AlRbF4 [Pmmn, #59] was studied in Slack's formula on r2SCAN's elastic constants, where its Slack-model lattice thermal conductivity κL at 300 K equals 3.6 W m-1 K-1.
BeSnP2 [I-42d] was studied in Slack's formula on r2SCAN's elastic constants, where its Slack-model lattice thermal conductivity κL at 300 K equals 17.5 W m-1 K-1.
Within Slack's formula on r2SCAN's elastic constants, Y2EuO4 [Fd-3m, #227] is found to have a Slack-model lattice thermal conductivity κL at 300 K of 3.3 W m-1 K-1.
Within Slack's formula on r2SCAN+rVV10's elastic constants, Sr2TeBr2 [P-3m1, #164] is found to have a Slack-model lattice thermal conductivity κL at 300 K of 1.2 W m-1 K-1.